Computed values

## Br2 Ti1, two-dimensional structure, -1.2% uniaxial strain along a shortest lattice vector
PBEsol+SOC results
EA: 4.11 eV

## Bi2 Se3, two-dimensional structure
LAK results
EA: 4.93 eV